Task: estimate the PBE result for ordered Cd0.25Hg0.75Te [P-43m, #215].
Answer: ΔH_f -0.23 eV per atom

Q: What does r²SCAN give for ordered Sc0.5In0.125Al0.125Ga0.25N [P2/m, #10]?
A: The ΔH_f is -1.20 eV per atom.

Q: What does LDA give for a 2D slab of BiVSe4 [P2/m, #10] (thickness 1 layer)?
A: The E_vac − E_F is 5.58 eV.

Q: What does PBEsol give for the (100) face of rammelsbergite (nickel diarsenide) [Pnnm, #58] (11.7 Å thick film)?
A: The average DOS within approximately ±0.2 eV of the Fermi level is 0.311 states/eV per atom.

Task: estimate the PBE result for W3S4Se2 [Cm, #8].
Answer: calculated band gap E_g 0.82 eV

Q: What does PET-OMat-S+D3(BJ) (machine-learned potential) give for ordered MgSn0.5Si0.5N2 [I-4, #82] (remark: without LO-TO splitting)?
A: The maximum zone-center phonon frequency (no LO-TO splitting) is 769 1/cm.

Q: What does PBE+D3(BJ) give for Re substituting for Mo (site 3 of 3) in WMo3S7Se [P3m1] (11.1% Re)?
A: The lattice constant a is 3.164 Å, the c lattice constant is 24.24 Å, the average distance from the impurity site to the 6 nearest atoms is 2.384 Å and the volume change per atom is -0.360 %.

Q: What does PBEsol give for Sb_Ge (next to 2 Ge and 2 Si) in ordered Ge0.4Si0.6 [P-1, #2] (on 1 of 16 sublattice sites) (remark: doubtful: the k-points may have missed a band edge, or a crossing of bands)?
A: The calculated width of the largest electronic gap close to E_F is 0.444 eV.

Q: What does PBEsol give for CdZnNF [P3m1, #156]?
A: The average volume per atom is 14.7 Å³/atom.

Task: estimate the PBE result for the (001) surface of Ni2Cu3 [Immm] (12.7 Å film) (remark: doubtful).
Answer: spin polarization P close to the Fermi level -23.61 %

Q: What does HSE06@PBE give for the ordered Sn0.5Si0.5O2 (100) surface [P-421m, #113] (6.7 Å thick film)?
A: The calculated band gap E_g is 3.65 eV.

Task: estimate the r²SCAN result for a 2D slab of GaNbS2Se2 [Pm, #6] (2L) (remark: doubtful).
Answer: E_vac − E_F 5.60 eV

Task: estimate the PBEsol result for LiInTa2N4 [I-4m2].
Answer: average DOS within approximately ±0.4 eV of the Fermi level 0.270 states/eV per atom

Q: What does MACE-MPA-0 (machine-learned potential) give for Ti3Hf2C2N3 [I4/mmm, #139]?
A: The elastic constant C44 is 152.9 GPa and the ν_H is 0.236.

Task: estimate the MACE-MPA-0 (machine-learned potential) result for neutral V_C in Si2CGe [R3m, #160] (pure-element reservoirs, 28-atom supercell).
Answer: E_form -0.97 eV

Task: estimate the HSE06 result for neutral V_Se (site 4 of 6) in ordered Sn0.5Ge0.5S0.25Se0.75 [Pm, #6] (supercell of 32 atoms).
Answer: calculated width of the largest electronic gap close to E_F 0.960 eV and calculated E_gap (HOMO-LUMO) 0.960 eV

Task: estimate the PET-OMat-S (machine-learned potential) result for the Te2Se (100) surface [C2, #5] (14.4 Å thick film).
Answer: specific surface energy 0.09 J m⁻²

Task: estimate the PBEsol result for ordered Sc0.5In0.5N [P3m1, #156].
Answer: ΔH_f -0.89 eV per atom

Task: estimate the HSE03 result for neutral V_Sn (next to 5 S and 1 Se) in a sheet of TiSn3S7Se (supercell of 36 atoms) (remark: doubtful).
Answer: ionisation energy 6.23 eV

Task: estimate the PBEsol result for a neutral Mo vacancy (site 2 of 2) in MoN [P63/mmc] (32-atom cell, Mo-rich).
Answer: E_form 0.41 eV

Task: estimate the vdW-DF-cx result for the (001) surface of Co [Fm-3m] (8.8 Å film).
Answer: E_vac − E_F 4.48 eV
As measured, Co (fcc, Fm-3m) has a work function of 5 eV.

Q: What does PBE+D3(BJ) give for Bi_Te in WHfS2Te2 [P-6m2, #187] (on 1 of 8 sublattice sites)?
A: The lattice constant a is 3.269 Å, the c lattice constant is 13.91 Å, the average distance from the impurity site to the 12 nearest atoms is 3.303 Å and the volume change per atom is 0.844 %.

Task: estimate the r²SCAN+rVV10 result for the (100) surface of AlNO4 [I-4] (6.9 Å film).
Answer: ionisation energy 7.27 eV

Task: estimate the PBEsol result for the (10-11) surface of Ag4Al [R-3m] (7.5 Å film).
Answer: calculated band gap E_g 0.00 eV